PW6B95-D3(BJ)//ωB97X-D3(BJ) gives the addition reaction RuO₄ + CH₃OH → RuO₂(OHCH₂O)(OH) in the gas phase (remark: not checked against measurements) an enthalpy of reaction at 298 K of -214.1 kJ/mol.
ωB97M(2)//PBE0-D3(BJ) predicts that the gas-phase reaction AlMe2(OiPr) + H2O → AlMe(OH)(OiPr) + CH4 (remark: not checked against measurements) has a reaction enthalpy at 298 K of -138.1 kJ/mol.
r2SCAN+rVV10//PBE0-D3(BJ) predicts that the gas-phase reaction CH3NC(CH3)NCO → CH3NCCH2 + NHCO (remark: not checked against measurements) has a reaction enthalpy at 298 K of 124.6 kJ/mol.
PBE0-D3(BJ) predicts that the gas-phase reaction GaCl2(NHiPr) → GaCl2(NH2) + propene (remark: not checked against measurements) has a reaction enthalpy at 298 K of 78.6 kJ/mol and a reaction entropy change at 298 K, 1 bar of 179 J/(mol K).
optB88-vdW//PBE0-D3(BJ) predicts that the gas-phase reaction Al(C2H5)3 → Al(C2H5)2 + C2H5 (remark: not checked against measurements) has a reaction enthalpy at 298 K of 297.9 kJ/mol.
CCSD(T)//PBE0-D3(BJ) predicts that the gas-phase reaction RuCpEt(CO)2 + NH3 → RuCp(NH2)(CO)2 + C2H6 (remark: not checked against measurements) has a reaction enthalpy at 298 K of 30.2 kJ/mol.
CCSD(T)//ωB97X-D3(BJ) gives MoO₂F₂ + Al(C₂H₅)₃ → MoO₂(C₂H₅)F + Al(C₂H₅)₂F (gas-phase ligand exchange) (remark: not checked against measurements) an enthalpy of reaction at 298 K of -97.8 kJ/mol.
CCSD(T)//ωB97X-D3(BJ) gives the reaction In(CH₃)₃(g) + Si₂H₆(g) → In(SiH₃)(CH₃)₂(g) + SiH₃CH₃(g) (remark: not checked against measurements) an enthalpy of reaction at 298 K of -42.0 kJ/mol.
PBE0-D3(BJ) predicts that the gas-phase reaction Al(CH3)Br2 → AlBr2 + CH3 (remark: not checked against measurements) has a reaction enthalpy at 298 K of 329.2 kJ/mol and a ΔS at 298 K and 1 bar of 155 J/(mol K).
PBE0-D3(BJ) gives the gas-phase reaction Mo(NtBu)2H(NMe2) → Mo(NtBu)2 + HNMe2 (remark: not checked against measurements; a ground state's spin is unsure) a reaction enthalpy at 298 K of 267.2 kJ/mol and a reaction entropy change at 298 K, 1 bar of 181 J/(mol K).
PBE0-D3(BJ) predicts that the gas-phase reaction SiH3(NMe2) + NH3 → SiH3(NH2) + HNMe2 (remark: not checked against measurements) has a reaction enthalpy at 298 K of 4.2 kJ/mol and a reaction entropy change at 298 K, 1 bar of 17 J/(mol K).
r2SCAN-D4//ωB97X-D3(BJ) predicts that the gas-phase reaction Al(CH3CH(CH3)O)(CH3)2 + SiH(OSiH3)3 → Al(Si(OSiH3)3)(CH3CH(CH3)O)(CH3) + CH4 (second reactant: a molecular model of a hydride; surface modeled: silica) (remark: not checked against measurements) has an enthalpy of reaction at 298 K of 4.5 kJ/mol.